the Ti adatom on Al-terminated L10 TiAl(100), ideal cut, lowest-energy termination
functional: DFT-PBEsol
remark: the same calculation in r2SCAN missed its lab check on pure metals' adatoms; uses lower magnetic states in which it wasn't relaxed
barrier height for migration along the [010] direction: 0.34 eV
diffusion activation energy parallel to [010], including the defect formation energy, for the stoichiometric crystal at 300 °C: 1.11 eV
activation energy for migration across [010]: 0.66 eV
activation energy for diffusion perpendicular to [010] (formation + migration), stoichiometric crystal at 300 °C: 1.43 eV

monoclinic hafnium oxide, interstitial As (As_i) diffusion, path: the lowest for long-range travel within one plane, charge -1
functional: DFT-PBEsol
remark: not checked against measurements
E_m: 1.87 eV
activation volume for migration (positive when the barrier increases with pressure): 16.8 Å^3
dE_m/dε for in-plane biaxial strain, (001) plane (ε > 0 in tension): -78 meV/%
dE_m/dε (uniaxial stress ∥ [100], tensile ε > 0): -115 meV/%

c-indium oxide, vacancy-assisted diffusion of substitutional N on O sites, path: the lowest for long-range travel, charge +1
functional: DFT-PBEsol
remark: not checked against measurements
E_m: 1.55 eV

hexagonal TaSi2 (tantalum disilicide) in P6_222, Pt diffusing by the vacancy mechanism, substitutional on the Ta site, paired with V_Ta
functional: optB86b-vdW on r2SCAN geometries
remark: not checked against measurements; an upper bound; activation energies built on it missed their lab check
energy barrier for migration parallel to [001]: 5.47 eV
upper bound on the 3D migration barrier: 5.78 eV
maximum saddle-point energy of the dopant-moving jumps, with the lowest dopant–vacancy pair as zero: 1.77 eV

theta-alumina, vacancy-assisted diffusion of substitutional Ge on Al sites, path: the lowest for long-range travel along one line, charge -2
functional: DFT-HSE06
remark: not checked against measurements
E_m: 3.13 eV
activation volume for migration (positive when the barrier increases with pressure): -2.0 Å^3
dE_m/dε for in-plane biaxial strain, (001) plane (ε > 0 in tension): -23 meV/%
dE_m/dε (uniaxial stress ∥ [100], tensile ε > 0): 81 meV/%

hexagonal Ta2AlC in P6_3/mmc, interstitial Ru (Ru_i) diffusion
functional: RPBE on r2SCAN geometries
remark: not checked against measurements
in-plane migration barrier, (001) plane: 0.38 eV
upper bound on the 3D migration barrier: 8.41 eV
formation energy of the highest transition state for Ru migration, referenced to bulk Ru: 1.74 eV

diffusion of the Ni self-interstitial along the coincidence interface of Si-terminated NiSi2(111) with Ta-terminated WC-type TaN(0001), 7:12 coincidence cell, rotation angle 10.9°, TaN strained by -1% and -1%
functional: DFT-PBEsol
remark: the same calculation in r2SCAN missed its lab check; an idealized interface; a path might leave an antisite behind
migration activation energy E_a,m parallel to [-101]: 1.46 eV
migration activation energy E_a,m parallel to [1-21]: 1.46 eV
excess migration barrier over bulk for the easiest direction: -0.13 eV
migration barrier in the easiest direction minus the bulk's, plus the segregation energy: -1.85 eV

diffusion of the interstitial C in bulk tetragonal WSi2
functional: DFT-r2SCAN
remark: this method missed its lab check
migration energy barrier: 0.88 eV